We ran CCSD(T)//ωB97X-D3(BJ) on the gas-phase reaction e + Fe(CO)3(OH2) → CO⁺ + Fe(CO)2(OH2) + 2e (remark: not checked against measurements; some of this molecule's thresholds have a large triples correction; spin-contaminated) and found that its 0 K thermochemical limit for the reaction is 15.62 eV.
We ran r2SCAN-D4//ωB97X-D3(BJ) on the gas-phase abstraction Pt(CH3)2(cod) + O → Pt(cyclo[CH2CH2CHCHCH2CHCHCH])(CH3)2 + OH (cod: 1,5-cyclooctadiene) (remark: the same calculation in ωB97M-V missed its lab check on transition metals' reaction enthalpies) and found that its enthalpy of reaction at 298 K is -84.2 kJ mol⁻¹.
When a Zn atom (neighbours O at 1.94, 1.96, 2.06 and 2.10 Å; nearest metal Zn at 2.93 Å; 3.77 Å from the defect) at interstitial H (charge +1; as a hydroxyl; nearest metals Zn at 2.4 Å, In at 2.5 Å, Zn at 2.5 Å, In at 2.9 Å and Zn at 3.1 Å) in non-crystalline In-Zn oxide of metal composition In:Zn = 2:1 is calculated with HSE06 on r2SCAN geometries (remark: such values missed their lab check; a learned potential made the glass), the C_Q (e²qQ/h) of ⁶⁷Zn is 33.6 MHz and the η (EFG) is 0.56.
When the band of the skeletal bend at CH bonded to two C and two Mo (2 modes per cell) at the reacting site after the step RuCp2 → Ru(C5H5)* + C5H5* on bare Mo(110) (1.1 nm² cell) is calculated with r2SCAN+rVV10 (remark: the product may have lower forms), the contribution of the assigned motion to the band is 68 %.
When the HF2⁻-induced splitting of the Si–N bond of the water-solvated silicon nitride cluster Si(OH)3-NHSiH3 (with 6 extra explicit water molecules and 1 M etchant, via an associative route) is calculated with r2SCAN-D4/SMD//B3LYP-D4 (remark: this method missed its lab check; ωB97M-V's Si-N barriers are far below those from measured etch rates), the Gibbs energy of activation at 25 °C taken as the largest increase from the reactants or any preceding minimum is 46.0 kJ mol⁻¹ and the log₁₀(k_TST/s⁻¹) per bond (25 °C, [etchant] = 1 M) is 4.7.
When layered hexagonal (held flat) AlN with Mg on 8.33% of the cation sites and Zr on 8.33% of the cation sites (clamped to the wurtzite phase's (0001) plane at -3% biaxial strain, one quasi-random Al40Mg4Zr4N48 cell) is calculated with HSE06 on r2SCAN+rVV10 geometries (remark: not checked against measurements), the highest occupied eigenvalue with the wurtzite film's set to zero (anion alignment) is 1.24 eV and the ΔEc (conduction-band edge minus that of the wurtzite film, anion-referenced) is 0.44 eV.
When gas-phase ligand exchange between MoCl4 and Al(C2H5)3 to form Mo(C2H5)Cl3 and Al(C2H5)2Cl is calculated with r2SCAN-D4//ωB97X-D3(BJ) (remark: not checked against measurements), the enthalpy of reaction at 298 K is -77.8 kJ mol⁻¹.
When a complex of a niobium substitutional on zirconium and a silicon substitutional on zirconium in monoclinic zirconia (charge 0, spin 1/2, about C1 symmetry, nucleus: Zr with 7 O at 2.03 to 2.31 Å, 3.94 Å from the atom with the most spin) is calculated with HSE06 (remark: hardly checked against measurements for such a metal; the isotropic part is numerically unsure by about 3 MHz; the isotropic part lacks core polarization), the ⁹¹Zr hyperfine interaction tensor eigenvalue closest to zero is -5.39 MHz, the ⁹¹Zr principal hyperfine coupling constant of intermediate magnitude is -5.48 MHz and the ⁹¹Zr principal hyperfine coupling constant of largest magnitude is -7.16 MHz.
We ran HSE06 on a potassium substitutional on cadmium in Mg3CdTe4 (space group P-43m) (alloy with an ordered atomic arrangement) (remark: a lower state may be missing; a further charge may be stable; not checked against measurements) and found that its lowest value of q among the stable charge states is -1 e.
We ran r2SCAN+rVV10 on the band of the symmetric Ge-Si stretch of Si bonded to two Ge (one mode per cell) at the reacting site after the step SiH2* → Si* + H2(g) (bridging the two atoms of one dimer (Ge and Ge)) on otherwise H-covered Si(001)-2×1, with its top layer of Ge (cell covering 2.4 square nanometres) (remark: not checked against measurements; the product may have lower forms) and found that its IR intensity per cell with the field normal to the surface is 1.1 km/mol.
We ran rev-vdW-DF2 on the band of the Si-O stretch of OH bonded to Si (the lower in wavenumber of 2 such; one mode per cell) at the reacting site before the step O-H* + O-SiCl3* → (O)2SiCl2* + HCl (earlier: SiCl4 binds at O-H and loses Cl as HCl) on a-SiO2 (4.1 OH/nm²) (cell covering 1.5 square nanometres) (remark: not checked against measurements; one small patch, and a learned potential made the glass) and found that its IR intensity per cell with the field normal to the surface is 9.5 km/mol.
We ran RPBE//rev-vdW-DF2 on the decomposition of SiH4* to SiH3* + H* over silicon-terminated NbSi2(10-12) with preadsorbed bromine (6.5 atoms/nm²) (1.53 nm² of surface per periodic cell) (remark: the surface itself rearranges; the reactant is unbound in this method, so this means little) and found that its reaction barrier measured from the adsorbed reactant is 1.08 eV.
When non-polar orthorhombic (Pbcn) HfO2 with Ti on 12.5% of the cation sites (clamped to the polar phase's (111) plane at +2% biaxial strain, in its own lowest orientation, one quasi-random Hf28Ti4O64 cell) is calculated with PBEsol (remark: not checked against measurements), the relative energy with respect to the ferroelectric Pca2_1 film is 16.6 meV per formula unit.
When the reaction Rh(acac)3* → Rh(acac)3(g) at the added Rh atom (originally bonded to 3 Rh) on Rh(111) with an adatom (1.55 nm² cell) is calculated with r2SCAN+rVV10 (remark: not checked against measurements; a state may be metastable; crowded by its periodic images; its electronic state is in doubt; r2SCAN+rVV10's magnetism here may be an artefact), the E_des of the etch product is 4.07 eV.
When the reaction O-H* + (O)2Ta(NMe2)3* → (O)3Ta(NMe2)2* + HNMe2 (later ligand exchange; following O-H* + Ta(NMe2)5 → O-Ta(NMe2)4* + HNMe2 and then O-H* + O-Ta(NMe2)4* → (O)2Ta(NMe2)3* + HNMe2; the grafted Ta is bonded to two O and one OH of the surface) on α-Al2O3(0001) bearing 15.3 bridging OH per nm² (hydroxylated) (calculated in a cell of 1.37 square nanometers) is calculated with HSE06-D3(BJ)//r2SCAN+rVV10, the post-reaction slab LUMO (vs. vacuum, any volatile product removed) is -1.02 eV.
We ran LC-ωPBE-D3(BJ)/SMD//B3LYP-D4 on acid hydrolysis of the Si–C bond in the low-k organosilicate cluster model Si(OH)3-CH3 by aqueous H3O⁺ (dissociative route in 1 M etchant with 4 extra explicit solvent waters) (remark: this method missed its lab check; a structure keeps a stray imaginary mode; probably too high, as the hydronium must stay beside the bond) and found that its Gibbs energy of the first transition state relative to the separated reactants (Si-C breaks and H transfer, 25 °C) is 169.0 kJ/mol.
We ran LAK on r2SCAN geometries on a Ga atom (bonded to 4 O; 3.33 Å from the defect) at an O vacancy holding one H (charge -1; as H on metal; the missing O was bonded to 4 Ga; nearest metals Ga at 1.4 Å, Ga at 1.8 Å, Ga at 2.3 Å, Ga at 2.5 Å and Ga at 3.3 Å) in amorphous In-Ga oxide (In:Ga = 1:5) (remark: such values missed their lab check; a learned potential made the glass; it may ionize in a larger cell; metals trap two of the electrons, and in HSE06 such forms are almost never as stable as charge +1) and found that its C_Q (e²qQ/h) of ⁷¹Ga is 25.5 MHz.
We ran r²SCAN on Pca2_1 HfO2 with 12.5 cat.% La clustered on adjacent cation sites and compensating V_O on 3.12% of O sites (polarization flipped uniformly in a stress-free Hf28La4O62 cell, Pbcm route with oxygen moving to the other side of the cation planes) (remark: not checked against measurements; the polar phase is strongly distorted) and found that its energy barrier to polarisation reversal, ΔEb is 238.1 meV per formula unit, its end-point energy difference of the switching path (final minus initial) at fixed dopant arrangement is 0.1 meV per formula unit and its spontaneous polarization Ps (half the switched charge along c) is 81.0 μC/cm².
When strontium and molybdenum co-doped HfO2, monoclinic P21/c polymorph, 6.25% and 6.25% of cation sites respectively (zero pressure, one Hf28Sr2Mo2O64 SQS) is calculated with HSE06 on r2SCAN+rVV10 geometries (remark: not checked against measurements), the energy referenced to the polar Pca21 structure is -43.6 meV per formula unit.
When a Zn atom (bonded to 4 O at 1.95 to 2.07 Å) in non-crystalline In-Zn oxide of metal composition In:Zn = 1:2 (non-defective cell, melt-quench realization 4) is calculated with r²SCAN (remark: such values missed their lab check; a learned potential made the glass), the C_Q (e²qQ/h) of ⁶⁷Zn is -24.6 MHz and the η (EFG) is 0.55.
When a complex of a beryllium substitutional on silicon and a titanium substitutional on silicon in 4H-silicon carbide (space group P6_3mc) (4H polytype, charge 0, spin 1, on the hexagonal site of Si and the quasi-cubic site of Si, about Cs symmetry, nucleus: Si with 4 C at 1.87 to 1.90 Å, 1.87 Å from the atom with the most spin, mean of 2 alike) is calculated with r2SCAN on HSE06 geometries (remark: rough, as it's sensitive to the k-mesh; the isotropic part lacks core polarization), the isotropic part of the ²⁹Si hyperfine tensor is 11.3 MHz and the axial spin-dipolar term b of the ²⁹Si A-tensor (A∥ = a_iso + 2b) is -1.27 MHz.
When the reaction Ga(CH3)3(g) → Ga(CH3)2* + CH3* (dissociative adsorption; Ga(CH3)2 goes to the N atom and CH3 to the Ga atom) at two bonded surface atoms (bare Ga and bare N) on clean In0.25Ga0.75N (10-10) facet (cell cross-section 1.39 nm² parallel to the surface) is calculated with transition-state theory on ωB97M-V//r2SCAN+rVV10 (remark: r2SCAN+rVV10 missed its lab check on barriers; a barrierless path may exist; one random arrangement of the alloy; the saddle may be that of another motion), the lg(k/s⁻¹), adsorbed state → TS, at 700 °C is 12.4, the lg(k/s⁻¹), adsorbed state → TS, at 900 °C is 12.4 and the lg(k/s⁻¹), adsorbed state → TS, at 1100 °C is 12.4.
When an In atom (bonded to 6 O; 2.97 Å from the defect) at interstitial H (charge +1; as a hydroxyl; nearest metals Zn at 2.4 Å, Zn at 2.6 Å, Zn at 2.8 Å, Ga at 2.9 Å and In at 3.0 Å) in amorphous phase of In-Ga-Zn-O with 1:1:2 cation stoichiometry is calculated with LAK on r2SCAN geometries (remark: such values missed their lab check, which had only other elements; a learned potential made the glass; includes a lasting rearrangement of the glass), the ¹¹⁵In NMR quadrupolar coupling parameter C_Q is 230 MHz.
When tetragonal (P42/nmc) Hf0.5Zr0.5O2 with La on 6.25% of the cation sites, compensating vacancies on 1.56% of the O sites and uncompensated vacancies on 3.12% of the O sites (stress-free, one quasi-random Hf15Zr15La2O61 cell) is calculated with PBEsol (remark: the same calculation in r2SCAN+rVV10 missed its lab check; the tetragonal cell is distorted, and is tetragonal only on average), the energy referenced to the polar Pca21 structure is 10.2 meV per formula unit.
We ran ωB97X-D3(BJ) on gaseous MoCl(NCMe)2⁺ (quintet, rearranged, cation of: bis(acetonitrile)chloromolybdenum) and found that its ZPE is 2.596 eV.
When a nickel substitutional on yttrium in bixbyite yttrium oxide (Y site type: 6 × O at mean 2.28 Å, spin polarization 1 μB at q = -2 and 0 μB at q = -3, metastable minimum used for q = -3) is calculated with DD-r2SCAN (remark: it has rearranged away from the named sites), the mass-weighted lattice relaxation ΔQ between the -2 and -3 charge states is 4.68 amu^½ Å and the largest atom displacement on changing charge state, -2/-3 is 0.54 Å.
We ran r²SCAN on a freestanding (110) thin film (t = 0.62 nm) of cobalt monosilicide (space group P2_13) (12 atomic planes, Si termination top and bottom (cut 0.58 Å above the next Co/Si plane), top face with an ordered H layer of 3.7 nm⁻², 300 K, I ∥ [001], sphere-projected) (remark: magnetic here, unlike the bulk, perhaps spuriously; functionals differ widely on its moments) and found that its fraction of the ballistic conductance carried by the adsorbed H atoms is 0.2 %, its relative contribution of atomic layer 1 from the top (silicon) to the ballistic conductance is 3.4 %, its fraction of the ballistic conductance carried by layer 2 from the top (Co/Si) is 15.2 %, its relative contribution of atomic layer 3 from the top (cobalt) to the ballistic conductance is 9.7 %, its relative contribution of atomic layer 4 from the top (cobalt) to the ballistic conductance is 11.2 % and its fraction of the ballistic conductance carried by layer 5 from the top (Co/Si) is 8.1 %.
We ran r²SCAN on a freestanding (100) thin film (t = 3.09 nm) of osmium monosilicide (space group Pm-3m) (21 atomic layers, Si-terminated on both sides, T = 300 K, transport along [010]) (remark: not checked against measurements; magnetic here, unlike the bulk, perhaps spuriously; functionals differ widely on its moments; another spin state competes) and found that its ballistic conductance per unit width is 17.4 G₀/nm, its specific ballistic conductance Gb/A is 0.436 ×10¹⁵ S/m², its ballistic G/A as a fraction of the bulk value is 1.01, its CRTA conductivity divided by the bulk value at identical τ is 0.654 and its fraction of the ballistic conductance carried by the more conductive spin channel is 50 %.
We ran r2SCAN+rVV10//rev-vdW-DF2 on the reaction Mo(NH3)P(PF3)4* → Mo(NH3)P(PF3)3* + PF3* on Mo/N-terminated β-Mo2N(001) (remark: this method puts whole depositions too far uphill) and found that its reaction energy relative to isolated adsorbed species, without coadsorbate interactions is -0.93 eV.
When the gas-phase abstraction Pt(acac)2 + Cl → Pt(CH3C(O)CHC(CH2)O)(acac) + HCl (acac: acetylacetonate) is calculated with PW6B95-D3(BJ)//ωB97X-D3(BJ) (remark: the same calculation in ωB97M-V missed its lab check on transition metals' reaction enthalpies), the enthalpy of reaction at 298 K is -42.1 kJ mol⁻¹.
When interstitial O in β-Ga2O3 (space group C2/m) (net spin 0 μB at charge 0 and 1 μB at charge -1, in a metastable form at charge 0) is calculated with HISS (remark: one charge is never the lowest (negative U)), the mass-weighted lattice relaxation ΔQ between the 0 and -1 charge states is 6.21 amu^½ Å and the largest atom displacement on changing charge state, 0/-1 is 0.92 Å.
When a 6-atom Mg cluster on bare β-Si3N4(0001) (lowest form found, unreacted with the surface) is calculated with PBEsol (remark: the same calculation in r2SCAN+rVV10 missed its lab check; the surface is metastable, as it has a lower form; the flat form isn't level), the formation energy per atom relative to the bulk metal is -1.22 eV, the average energy per atom needed to remove all atoms of the cluster from the surface to vacuum as free atoms is 2.94 eV, the splitting energy into 4-atom + 2-atom adsorbed clusters is -1.45 eV and the splitting energy into 3-atom + 3-atom adsorbed clusters is -1.30 eV.